* thermal ALD of CoSi on Co/Si-terminated CoSi(100) using Co₂(CO)₈ and then SiH₃N(CH₃)₂, doses: 10 Pa for 2 s then 100 Pa for 10 s, with 5 s purges: a mean-field microkinetic model on RPBE//rev-vdW-DF2 (worse than guessing on published processes) (remark: this model missed its lab check; growth from the precursor alone may be false; the model has no sink for the precursor's carbon, so any that stays limits growth; saturation is unsure, as dense layers rebuild the surface; unlimited, CVD-like growth from an endless supply of gas, with solid C favoured) net number of Co atoms deposited per unit area per cycle at 300 °C 160000 atoms/nm², net number of Si atoms deposited per unit area per cycle at 300 °C 160000 atoms/nm², net number of Co atoms deposited per unit area per cycle at 400 °C 160000 atoms/nm², net number of Si atoms deposited per unit area per cycle at 400 °C 180000 atoms/nm²
* thermal ALD of CoSi2 on Si-terminated CoSi2(111) from Co(tmeda)Cl2, then SiH4, then H2, doses: 10 Pa for 2 s then 100 Pa for 10 s then 100 Pa for 10 s, with 5 s purges, tmeda: tetramethylethylenediamine: a mean-field microkinetic model on rev-vdW-DF2 (worse than guessing on published processes) (remark: this model missed its lab check; growth from the precursor alone may be false; the precursor already loosens a ligand as it lands; the model has no sink for the precursor's carbon, so any that stays limits growth; some by-products' volatility is assumed; saturation is unsure, as dense layers rebuild the surface; self-limited growth; the amount may depend on the film's assumed reach) net number of Co atoms deposited per unit area per cycle at 200 °C 12 atoms/nm², net number of Si atoms deposited per unit area per cycle at 200 °C 23 atoms/nm², net number of Co atoms deposited per unit area per cycle at 300 °C 14 atoms/nm², net number of Si atoms deposited per unit area per cycle at 300 °C 28 atoms/nm², net number of Co atoms deposited per unit area per cycle at 400 °C 16 atoms/nm², net number of Si atoms deposited per unit area per cycle at 400 °C 32 atoms/nm²